Simulation summary

LaAgOSe (space group P4/nmm), (001) surface by DFT (r2SCAN) -> E<sub>surf</sub> 0.88 J m-2
hexagonal Ca-Zn-Pb compound CaZnPb (space group P6<sub>3</sub>mc), (11-20) surface plane by DFT (r2SCAN) -> E<sub>surf</sub> 0.82 J m-2
orthorhombic ZnHfN<sub>2</sub> (zinc hafnium nitride) (space group Pna2<sub>1</sub>), (210) surface plane by r²SCAN+rVV10 (remark: may be polar) -> E<sub>surf</sub> 2.09 J m-2
hexagonal Th<sub>5</sub>CSb<sub>3</sub> (space group P6<sub>3</sub>/mcm), (11-20) surface plane by DFT (r2SCAN) -> E<sub>surf</sub> 1.06 J m-2
cubic Nb<sub>3</sub>As (niobium arsenide) (space group Pm-3n), (210) surface plane by DFT (r2SCAN) -> E<sub>surf</sub> 2.09 J m-2
CdBeSe2 (space group Pna21), (110) surface by r²SCAN+rVV10 -> E<sub>surf</sub> 0.51 J m-2
monoclinic Ag<sub>3</sub>BiSe<sub>4</sub> (silver bismuth selenide) (space group C2/m), (110) surface plane by DFT (r2SCAN) -> E<sub>surf</sub> 0.38 J m-2
cubic Rb<sub>3</sub>SbS<sub>3</sub> (space group P2<sub>1</sub>3), (100) surface plane by DFT (r2SCAN) -> E<sub>surf</sub> 0.22 J m-2
Hf2Te3 (space group R-3), (2-1-13) surface by DFT (r2SCAN) -> E<sub>surf</sub> 0.58 J m-2
triclinic Gd<sub>8</sub>InAl<sub>7</sub>O<sub>24</sub> (gadolinium indium aluminum oxide) (space group P-1), (02-3) surface plane by DFT (r2SCAN) -> E<sub>surf</sub> 1.45 J m-2
rhombohedral CoMnO<sub>3</sub> (cobalt manganese oxide) (space group R-3), (01-12) surface plane by DFT (r2SCAN) -> E<sub>surf</sub> 1.30 J m-2
L12 Pt<sub>3</sub>Sn, (211) surface plane by DFT (r2SCAN) -> E<sub>surf</sub> 1.57 J m-2
cubic Mo-Zn compound MoZn<sub>7</sub> (space group Fm-3m), (100) surface plane by DFT (r2SCAN) -> E<sub>surf</sub> 1.24 J m-2
monoclinic Ca<sub>3</sub>Ni<sub>4</sub>V(SO<sub>4</sub>)<sub>8</sub> (space group C2/m), (110) surface plane by r²SCAN+U -> E<sub>surf</sub> 0.64 J m-2
cubic Ti-Mo-Ir compound Ti<sub>2</sub>MoIr (space group Fm-3m), (111) surface plane by r²SCAN+rVV10 -> E<sub>surf</sub> 3.24 J m-2
ZrW24Mo7 (space group Fm-3m), (110) surface by DFT (r2SCAN) -> E<sub>surf</sub> 3.32 J m-2
cubic PtSnSe (platinum tin selenide) (space group P2<sub>1</sub>3), (111) surface plane by DFT (r2SCAN) (remark: may be polar) -> E<sub>surf</sub> 1.02 J m-2
tetragonal Nd-Zr-Ir compound NdZrIr (space group P4/nmm), (001) surface plane by DFT (r2SCAN) -> E<sub>surf</sub> 1.07 J m-2
monoclinic Zn<sub>16</sub>PbSi<sub>16</sub>Sb<sub>31</sub> (space group C2), (110) surface plane by DFT (r2SCAN) -> E<sub>surf</sub> 0.65 J m-2
Zr8C4O (space group P-4m2), (101) surface by DFT (r2SCAN) -> E<sub>surf</sub> 1.96 J m-2
tetragonal Hf-Ag compound Hf<sub>2</sub>Ag (space group I4/mmm), (001) surface plane by DFT (r2SCAN) -> E<sub>surf</sub> 1.46 J m-2
rhombohedral BiInTe<sub>2</sub> (bismuth indium telluride) (space group R-3m), (0001) surface plane by r²SCAN+rVV10 -> E<sub>surf</sub> 0.35 J m-2
tetragonal Cu<sub>7</sub>In<sub>8</sub>SnTe<sub>16</sub> (copper indium tin telluride) (space group I-4), (102) surface plane by DFT (r2SCAN) -> E<sub>surf</sub> 0.28 J m-2
rhombohedral CdAl<sub>10</sub>O<sub>16</sub> (cadmium aluminum oxide) (space group R3m), (11-20) surface plane by DFT (r2SCAN) -> E<sub>surf</sub> 1.83 J m-2